crystal; symmetry; system; functional; remark; surface formation energy [J/m²]
tetragonal Ag₈NdZn₄(210); I4/mmm, no. 139; -; r2SCAN; -; 1.1
orthorhombic BaPbRh(210); Pnma, no. 62; -; r²SCAN+rVV10; -; 0.8
monoclinic AgPRbS₃(011); P2₁/c, no. 14; -; r2SCAN; -; 0.1
zincblende magnesium telluride(100); -; -; r2SCAN; -; 0.6
tetragonal BeGa₂Te₄(100); I4̄, no. 82; -; r2SCAN; -; 0.4
Bi2WO6; Aea2; (131) surface; r²SCAN+rVV10; may be polar; 1.2
rhombohedral Bi₂Se₄Sn(0001); R3m, no. 160; -; r²SCAN+rVV10; -; 0.2
cubic AgNiY₄(110); F4̄3m, no. 216; spin polarization neglected; r2SCAN; -; 1.2
tetragonal Cu₃GaTe₄(102); I4̄2m, no. 121; -; r²SCAN+rVV10; -; 0.6
tetragonal Si₃Tc₅(111); I4/mcm, no. 140; -; r2SCAN; -; 2.4
monoclinic Mo₂O₈Sn(010); P2/c, no. 13; -; r2SCAN; -; 0.2
orthorhombic Ge₃Mn₂V(001); Cmmm, no. 65; -; r2SCAN; -; 1.3
LuMn3B2; P6/mmm; (11-21) surface; r2SCAN; -; 2.2
tetragonal Bi₃Mg₄Rb(001); P4/mmm, no. 123; -; r²SCAN+rVV10; may be polar; 0.5
triclinic CuInS₅Zn₃(010); P1, no. 1; -; r2SCAN; -; 0.5
rhombohedral AgO₆TaW(011̄5); R3, no. 146; -; r²SCAN+rVV10; may be polar; 1.1
AlB₂Cr₂ MAB phase(111); -; -; r2SCAN; -; 2.4
LN-type zinc metastannate(0001); -; -; PBEsol; may be polar; 1.4
monoclinic BiIn₂O₅(112̄); C2/c, no. 15; -; r2SCAN; -; 0.8
MgHg7O8; P3m1; (11-22) surface; r2SCAN; -; 0.3
rhombohedral Ta₆Zn₇(011̄2); R3̄m, no. 166; -; r2SCAN; -; 2.4
YMoC2; Pnma; (001) surface; r2SCAN; -; 1.8
cubic FeMn₇(331); Fm3̄m, no. 225; -; r2SCAN; -; 1.9
HfPt3; Pmmn; (021) surface; r2SCAN; -; 2.1